DFT results

adsorbate-free Cu (111) facet, C atom (bonded to 3 H and N; one of 4 alike) of intact adsorbed Hf(NEtMe)4, coverage 0.67 per nm² | r2SCAN on r2SCAN+rVV10 geometries | Bader charge of C (ground state) 0.29 e | Bader charge of C (with the core hole, counting its charge) -0.80 e | adsorbate's gain of Bader electrons with the core hole (which overstates the charge transfer) 0.45 | range of the initial-state C 1s shifts over the like atoms (highest less lowest) 0.23 eV
hexagonal Ti2AlC (P63/mmc), vanadium diffusion via vacancies, starting from V on Al's site and a vacancy of Al, whose lowest pair has V moved to Ti's site | DFT-r2SCAN (remark: not checked against measurements; the host rearranges differently round the pair and the lone vacancy) | solute-vacancy binding energy (positive if they attract) 0.07 eV